First-principles data

InGa2PAs2 [I-4m2] was studied in DFT (r2SCAN) (remark: without LO-TO splitting), where its highest-frequency Γ mode without LO–TO splitting equals 341 1/cm.
rhombohedral Hf2Cr3Mn [R-3m, rhombohedral] (+3.6% axial strain in the [11-20] direction) was studied in hybrid DFT (HSE06), where its calculated Eg equals 0.00 eV.
Within DFT (r2SCAN), tetragonal TiPdAu [I4mm, tetragonal] ((110)-plane biaxial strain: -0.5%) is found to have a cell parameter a of 3.351 Å, a c-axis length of 8.469 Å, a density of 12.26 g/cm^3, an average distance from each atom to its closest neighbor of 2.710 Å, a smallest first-neighbour distance of titanium of 2.700 Å and a longest Ti–neighbour distance in the first coordination sphere of 2.923 Å.
Within HSE12s, tetragonal CuIn3P2S2 [P-4m2, tetragonal] (remark: without LO-TO splitting) is found to have a highest-frequency Γ mode without LO–TO splitting of 352 1/cm.
Within vdW-DF3-opt2, La3YS6 [P3m1] is found to have a formation energy per atom of -2.28 eV/atom.
Within PET-MAD-S 1.6 (machine-learned potential), trigonal LiBaZnF6 [P312, trigonal] is found to have an elastic stiffness coefficient c44 of 28.06 GPa, a Hill-averaged Poisson ratio of 0.333, a longitudinal wave velocity of the polycrystalline aggregate of 4.247 km s⁻¹, a transverse acoustic velocity vT in polycrystalline form of 2.126 km s⁻¹ and a Debye temperature derived from elastic moduli of 290.5 K.
Within DFT (LDA), rhombohedral CaSn2Br6 [R-3m, rhombohedral] is found to have an effective mass of electrons of 0.38 m₀.
tetragonal WMo8 [I4/mmm, tetragonal] ((100)-plane biaxial strain: +3.6%) was studied in vdW-DF-cx, where its calculated Eg equals 0.00 eV.